Calculated properties

[r2SCAN+D3(BJ)] Y₆Rh₅Pd [Cmmm], (010) surface, t_film = 21.5 Å: surface energy = 1.64 J/m2
[r²SCAN] ordered W₀.₆Mo₀.₄Ge₀.₄Si₁.₆ [C2/m], Zn substitutional on Ge (Zn_Ge), substituted fraction x = 1/6: density of states within about 0.4 eV of the Fermi level = 0.202 states/eV per atom
[vdW-DF3-opt2] Rb₄Hg₂O [C2/m], (110) surface, t_film = 12.4 Å (remark: doubtful: it includes the strain energy of another functional's geometry): surface energy = 0.18 J/m2
[BEEF-vdW] Mn₂Fe₇Co [P1] (remark: doubtful: it includes the strain energy of another functional's geometry): energy of formation = 0.07 eV/atom
[r²SCAN] MnFeB3 [Cmcm], (001) surface, 7.4 Å film: work function = 5.20 eV
[r²SCAN] Fe₂O₃ [R-3c], Ti substitutional on Fe (Ti_Fe), substituted fraction x = 1/16: spin polarisation near the Fermi level = -95.37 %, net spin moment of the cell = 54 μB, largest spin moment on one atom = 3.962 μB
[PBEsol] Ag5F3Br2 [C2/m], neutral Ag interstitial, 30-atom cell: calculated gap between filled and empty levels = 0.000 eV
[HSE06] Tl₂ZnSnS₄ [C2]: volume = 27.6 Å³/atom
[LDA] Mo₂Si₃C₅ [Imm2], (010) surface, t_film = 22.9 Å: density of states within about 0.2 eV of the Fermi level = 0.504 states/eV per atom
[HSE06] KNbO3 [P4mm], C substituting for O (next to 1 Nb), 1 in 18 (remark: doubtful: the cells may differ in a second way, such as a distortion that only some of them made, so their differences needn't come from the stated change): calculated widest gap near the Fermi level = 2.550 eV, calculated gap between filled and empty levels = 2.550 eV
[SOGGA] ScAuIn [P6₃/mmc], (10-10) surface, t_film = 4.1 Å: calculated band gap = 0.00 eV
[r²SCAN] MoNi₆Al [P4/mmm], neutral Mo antisite on the Al site (Mo_Al), 32 atoms per supercell: mean outward shift of the defect site's first shell of neighbours = -0.004 Å, largest shift of a host atom = 0.007 Å
[HISS] Au₇Zn₂Ga₂ [Imm2], (010) surface, t_film = 18.5 Å: work function = 4.75 eV
[r2SCAN+SOC] MgRh₂Al [P4/mmm], (110) surface, t_film = 6.4 Å: surface energy = 2.02 J/m2
[r²SCAN] Li₄SrBi₂ [R-3m], neutral Bi vacancy (V_Bi), 49 atoms per supercell: mean outward shift of the defect site's first shell of neighbours = 0.009 Å, largest shift of a host atom = 0.243 Å
[PBEsol] Ti₂NbCo [P4/mmm]: calculated band gap = 0.00 eV
[optB86b-vdW] Sn₃GeO₅ [P2₁]: calculated widest gap near the Fermi level = 1.689 eV, calculated gap between filled and empty levels = 1.689 eV
[r²SCAN] Ca2Nb2O7 [Fd-3m], Rh substituting for Nb, 1 in 8: substitution energy = 8.48 eV
[vdW-DF-C09] SrInP [P4/nmm] (remark: doubtful: it includes the strain energy of another functional's geometry): energy of formation = -0.79 eV/atom
[PET-OMat-S (machine-learned potential)] CaCu₁₁Si [P-1], neutral Cu vacancy (V_Cu) (next to 10 Cu), 26-atom supercell, elemental reference states: defect formation energy = 1.09 eV
[OFR2] In₂ScAg₃ [P4/mmm]: calculated band gap = 0.00 eV
[optB88-vdW] Fr9Bi2Sb [Immm] (remark: doubtful: it includes the strain energy of another functional's geometry): energy of formation = -0.37 eV/atom
[HSE06] CdSnO₃ [Pnma], Se substitutional on O (Se_O) (3-fold site), 4.17% Se substitution: lattice constant a = 5.683 Å, lattice constant b = 7.931 Å, lattice constant c = 5.566 Å, mean distance from the doped site to its 3 nearest neighbours = 2.453 Å, change in volume per atom = 3.865 %
[r2SCAN+rVV10] ScZrBi [I4/mmm], Nb substitutional on Zr (Nb_Zr), substituted fraction x = 1/10: density of states within about 0.4 eV of the Fermi level = 0.888 states/eV per atom
[PBEsol] Hf₂TlC MAX phase, (10-10) surface, t_film = 5.7 Å: density of states within about 0.2 eV of the Fermi level = 0.800 states/eV per atom
[PBEsol] BiGaO3 [Pcca], As substituting for Bi, 1 in 8: calculated widest gap near the Fermi level = 1.840 eV, calculated gap between filled and empty levels = 1.840 eV
[optB88-vdW] In₄Al₂N₅As [Cm], neutral In vacancy (V_In) (site 1 of 4), 36 atoms per supercell: density of states within about 0.4 eV of the Fermi level = 0.197 states/eV per atom
[HSE06+D3] ordered ZrS₁.₇₅Se₀.₂₅ [Cm], 2D sheet, number of layers: 3: cleavage energy = 0.24 J/m2
[HSEsol] NbSn₂ [I4/mcm]: density of states within about 0.2 eV of the Fermi level = 0.480 states/eV per atom
[r²SCAN] SrSiO3 [Pna21], (010) surface, 22.5 Å film: electron affinity = 1.18 eV
[r²SCAN] K₂LiInAs₂ [Cmce], (110) surface, t_film = 14.8 Å: ionization energy = 3.71 eV
[rev-vdW-DF2] Mo₃VS₆Se₂ [Imm2], Te substitutional on Se (Te_Se), substituted fraction x = 1/4 (remark: doubtful: it includes the strain energy of another functional's geometry): substitution energy = 0.75 eV